crystal; case; functional; remark; initial-state Ga 1s binding-energy shift (relative to its element's mean in the defect-free film) [eV]; initial-state Ga 1s binding-energy shift (relative to the same atom without the defect) [eV]
non-crystalline InGaZnO4; "Ga atom (bonded to 4 O; 3.20 Å from the defect) at an O vacancy holding one H (charge -1; as H on metal; the missing O was bonded to 2 In and 1 Ga; nearest metals In at 1.9 Å, In at 2.5 Å, Ga at 3.1 Å, Ga at 3.7 Å and Ga at 3.8 Å)"; DFT-r2SCAN; "not checked against measurements; a learned potential made the glass; it may ionize in a larger cell; metals trap two of the electrons, and in HSE06 such forms are almost never as stable as charge +1; without the cell's charged background, about 0.2 eV higher per unit of positive charge; with the core hole its sign may differ"; 0.10; 0.02